compound & symmetry & case & functional & result \\
\hline
Sc6PAs5 & C2/m & - & LDA & mean density of states in a window of roughly ±0.4 eV centred on EF 0.153 states/eV per atom \\
PtYP & P-6m2 & Sc on the Y site, 1 of 12 replaced & HSE06 & mean density of states in a window of roughly ±0.4 eV centred on EF 0.290 states/eV per atom \\
AlCe3N & Pm-3m & Pb on the Al site, 1 of 7 replaced & GGA-PBEsol & mean density of states in a window of roughly ±0.4 eV centred on EF 2.716 states/eV per atom; spin polarization around the Fermi energy 35.09 %; net spin magnetisation per cell 13.03 μ_B; largest local magnetic moment (spin contribution) 0.481 μ_B \\
SnAl5Ca2Sr3 & P-6m2 & Cd on the Ca site, with 25% cadmium & MS1 & mean density of states in a window of roughly ±0.4 eV centred on EF 0.418 states/eV per atom \\
Sn3In3Se8 & R-3m & Cl on the Se site (next to 1 In and 3 Sn), 1 of 16 replaced & HSE06 & mean density of states in a window of roughly ±0.4 eV centred on EF 0.223 states/eV per atom \\
Sn3AuCa3Ge2 & P31m & Na on the Ca site, 1 of 9 replaced & HISS & mean density of states in a window of roughly ±0.4 eV centred on EF 0.307 states/eV per atom \\
ordered Hf0.25Zr0.5Ti0.25N & P3m1 & - & r2SCAN+SOC & mean density of states in a window of roughly ±0.4 eV centred on EF 0.281 states/eV per atom \\
BaIrNiSi2 & I-4m2 & Ag substituting for Ir, 1 in 5 & BEEF-vdW & mean density of states in a window of roughly ±0.4 eV centred on EF 0.551 states/eV per atom \\
NbTaC & P3m1 & Sc on the Nb site (site 4 of 5), with 20% scandium & GGA-PBEsol & mean density of states in a window of roughly ±0.4 eV centred on EF 0.505 states/eV per atom \\
V3B2 & P4/mbm & Te on the B site, 1 of 12 replaced & r²SCAN & mean density of states in a window of roughly ±0.4 eV centred on EF 0.389 states/eV per atom \\
Ni2PtMo & Pnma & neutral Ni vacancy (site 1 of 2), 32 atoms/cell & GGA-PBEsol & mean density of states in a window of roughly ±0.4 eV centred on EF 0.814 states/eV per atom \\
ordered Ta3.5Nb0.5N3 & C2/m & - & HSEsol & mean density of states in a window of roughly ±0.4 eV centred on EF 0.260 states/eV per atom; mixing energy relative to Nb4N3 and Ta4N3 in the I4/mmm structure 1.513 meV per atom \\
Au3MnLa2Ge4 & P-4m2 & neutral Ge vacancy (site 3 of 3), 30 atoms/cell & HSE06 & mean density of states in a window of roughly ±0.4 eV centred on EF 0.313 states/eV per atom; spin polarization around the Fermi energy -2.08 %; net spin magnetisation per cell 13.51 μ_B; largest local magnetic moment (spin contribution) 4.430 μ_B \\
SnAg2Au & P4/mmm & - & GGA-PBEsol & mean density of states in a window of roughly ±0.4 eV centred on EF 0.307 states/eV per atom \\
L12 Ni3Mn & - & Sn on the Mn site, with 25% tin & r²SCAN & mean density of states in a window of roughly ±0.4 eV centred on EF 0.598 states/eV per atom; spin polarization around the Fermi energy -33.60 %; net spin magnetisation per cell 17.49 μ_B; largest local magnetic moment (spin contribution) 3.630 μ_B \\
VNb7 & I4/mmm & neutral Nb vacancy (next to 12 Nb and 2 V), 32 atoms/cell & GGA-PBEsol & mean density of states in a window of roughly ±0.4 eV centred on EF 1.374 states/eV per atom \\